Within r2SCAN, CaAg8Zn4 (I4/mmm) is found to have a plasma energy of 6.7 eV, a root mean square Fermi speed of 0.97 ×10⁶ m/s, a states of both spins at Fermi level of 0.31 per eV per atom, an electron phonon coupling lambda of 0.31, a transport electron phonon coupling of 0.31 and a phonon energy below which half of the transport coupling lies of 11 meV.
Within r2SCAN, Hf2Ge (I4/mcm) is found to have a plasma energy (a) of 2.9 eV and a plasma energy (c) of 5.2 eV.
YScZn2Sn2 (P63/mmc) was studied in r2SCAN, where its plasma energy equals 2.3 eV, its root mean square Fermi speed equals 0.53 ×10⁶ m/s, its states of both spins at Fermi level equals 0.16 per eV per atom, its electron phonon coupling lambda equals 0.12, its transport electron phonon coupling equals 0.12 and its phonon energy below which half of the transport coupling lies equals 17 meV.
Within r2SCAN, La3Ta2N6 (I4/mmm) is found to have a plasma energy (a) of 3.5 eV and a plasma energy (c) of 0.30 eV.